Computed values

At the DFT-HSE06 level, lithium replacing sodium (site 1 of 2) in sodium manganese silicate in Pc (substitution level 1/8) (remark: doubtful: it includes the strain energy of another functional's geometry) shows a substitutional energy of -0.34 eV.